Simulation summary

According to DFT-r2SCAN, an In atom (with a share of the trapped electrons; neighbours O at 2.08, 2.18 and 2.22 Å; nearest metal Zn at 2.97 Å; 5.04 Å from the defect) at an O vacancy holding one H (charge -1; as H on metal; the missing O was bonded to 1 In and 2 Zn; nearest metals Zn at 1.7 Å, Zn at 1.9 Å, In at 2.1 Å, Zn at 3.3 Å and Zn at 3.5 Å) in amorphous In-Zn oxide (In:Zn = 1:1) (remark: not checked against measurements; a learned potential made the glass; it may ionize in a larger cell; metals trap two of the electrons, and in HSE06 such forms are almost never as stable as charge +1; without the cell's charged background, about 0.2 eV higher per unit of positive charge; with the core hole its sign may differ) has an initial-state In 1s binding-energy shift (relative to its element's mean in the defect-free film) of -0.05 eV and an initial-state In 1s binding-energy shift (relative to the same atom without the defect) of -0.15 eV. According to DFT-r2SCAN, an In atom (bonded to 5 O; 3.83 Å from the defect) at an O vacancy with one H 2.5 Å away (charge -1; as H on metal; the missing O was bonded to 2 In and 1 Ga; the metals nearest to the vacant site are In at 1.4 Å, Ga at 1.6 Å, In at 2.2 Å, In at 3.2 Å and In at 3.5 Å) in amorphous In-Ga-Zn oxide (In:Ga:Zn = 10:1:1) (remark: not checked against measurements; a learned potential made the glass; metals trap two of the electrons, and in HSE06 such forms are almost never as stable as charge +1; without the cell's charged background, about 0.2 eV higher per unit of positive charge; with the core hole its sign may differ) has an initial-state In 1s binding-energy shift (relative to its element's mean in the defect-free film) of 0.12 eV and an initial-state In 1s binding-energy shift (relative to the same atom without the defect) of -0.07 eV. At the DFT-r2SCAN level, an In atom (with a share of the trapped electrons; neighbours O at 2.05, 2.15, 2.39 and 2.60 Å; nearest metal Zn at 2.55 Å; 3.89 Å from the defect) at an O vacancy holding one H (charge -1; as H on metal; the missing O was bonded to 3 In and 1 Zn; nearest metals In at 2.0 Å, Zn at 2.4 Å, In at 2.4 Å, In at 2.5 Å and Zn at 2.9 Å) in non-crystalline In–Ga–Zn oxide with [In]:[Ga]:[Zn] = 2:1:3 (remark: not checked against measurements; a learned potential made the glass; metals trap two of the electrons, and in HSE06 such forms are almost never as stable as charge +1; includes a lasting rearrangement of the glass; without the cell's charged background, about 0.2 eV higher per unit of positive charge; with the core hole its sign may differ) shows an initial-state In 1s binding-energy shift (relative to its element's mean in the defect-free film) of 0.48 eV and an initial-state In 1s binding-energy shift (relative to the same atom without the defect) of 0.37 eV. At the DFT-r2SCAN level, an In atom (bonded to 6 O; to 5 O without the defect; 2.42 Å from the defect) at interstitial H (charge -1; as a hydroxyl; nearest metals In at 2.4 Å, In at 2.5 Å, In at 2.5 Å, In at 2.9 Å and Ga at 3.2 Å) in amorphous In-Ga oxide (In:Ga = 2:1) (remark: not checked against measurements; a learned potential made the glass; it may ionize in a larger cell; metals trap two of the electrons, and in HSE06 such forms are almost never as stable as charge +1; includes a lasting rearrangement of the glass; without the cell's charged background, about 0.2 eV higher per unit of positive charge; with the core hole its sign may differ) shows an initial-state In 1s binding-energy shift (relative to its element's mean in the defect-free film) of -0.35 eV and an initial-state In 1s binding-energy shift (relative to the same atom without the defect) of -0.25 eV.